diamond cubic Si, Ar_i defect, neutral charge state
functional: r2SCAN meta-GGA
distance from Ar to Si (the 4 nearest Si): 2.54 Å
stretching force constant between Ar and Si (the 4 nearest Si): 4.2 eV/Å²
distance from Ar to Si (the 5th to 10th nearest Si): 2.82 Å
stretching force constant between Ar and Si (the 5th to 10th nearest Si): 2.9 eV/Å²